Calculated properties

Compound  Space group  System  Functional  Remark  Result
IrAl  Pm-3m  free-standing wire, 0.96 nm across and running along [111],, Al14Ir14 per period, 28 atoms in total  r2SCAN  magnetic here, unlike the bulk, perhaps spuriously; functionals differ widely on its moments; another spin state competes  density of states at the Fermi level 0.413 states/(eV atom)
Cu (copper)  Fm-3m  unsupported (111) film with a thickness of 0.62 nm, made, thickness: 3 atomic layers, adsorbate: O (ordered, top side only), coverage: 9 atoms/nm²  r2SCAN  magnetic here, unlike the bulk, perhaps spuriously; functionals differ widely on its moments  density of states at the Fermi level (per atom of the conductor) 0.379 states/(eV atom)
TiSi2 (titanium disilicide)  Fddd  free-standing wire, 0.75 nm across and running along [100],, a shortest and c longest, Ti5Si10 per period, 15 atoms in total  r2SCAN  partly reconstructed from the ideal cut  density of states at the Fermi level 0.329 states/(eV atom)
Al3Zr (zirconium trialuminide)  I4/mmm  randomly distributed Zr vacancies, D0_23 structure, 5.8 defects per 100 lattice sites, i.e. 23% of the Zr sublattice  PBEsol  -  density of states at the Fermi level 0.34 states/(eV atom)
Ir (iridium)  Fm-3m  unsupported (110) film with a thickness of 1.09 nm, made, thickness: 8 atomic layers, adsorbate: H (ordered, top side only), coverage: 9.5 atoms/nm²  r2SCAN  -  density of states at the Fermi level (per atom of the conductor) 1.24 states/(eV atom)
Al3V (vanadium trialuminide)  I4/mmm  site-exchange disorder, D0₂₂ long-range order S = 0.00, where S = 1 is the ordered compound and S = 0 the random solid solution  r2SCAN on PBEsol geometries  run without spin, though such a defect may be magnetic; a cell changed shape, which a film might not allow  density of states at the Fermi level 0.54 states/(eV atom); energy above the perfect crystal 0.217 eV/atom
WC (tungsten carbide)  P-6m2  unsupported (0001) film with a thickness of 0.99 nm, made, 7-layer slab, W-terminated on both sides  PBEsol on rescaled r2SCAN geometries  -  density of states at the Fermi level 0.222 states/(eV atom)
TiN (titanium nitride)  Fm-3m  unsupported (100) film with a thickness of 0.64 nm, made, thickness: 3 atomic layers, adsorbate: H (ordered, top side only), coverage: 5.6 atoms/nm²  PBEsol on rescaled r2SCAN geometries  -  density of states at the Fermi level (per atom of the conductor) 0.328 states/(eV atom)